- calcium azide (Ca(N3)2) (Fddd, #70): an estimate of Eu²⁺'s light (r2SCAN+U ΔSCF and a learned potential's force constants) estimated ΔE_Stokes(Eu²⁺) 0.77 eV, estimated Eu(II) PL linewidth at room temperature 363 meV
- barium bromide (BaBr2) (Pbca, #61): an estimate of Eu²⁺'s light (r2SCAN+U ΔSCF and a learned potential's force constants) estimated ΔE_Stokes(Eu²⁺) 0.15 eV, estimated Eu(II) PL linewidth at room temperature 148 meV
- Ba1 I3 Na1 (R-3, #148): an estimate of Eu²⁺'s light (r2SCAN+U ΔSCF and a learned potential's force constants) estimated ΔE_Stokes(Eu²⁺) 0.19 eV, estimated Eu(II) PL linewidth at room temperature 165 meV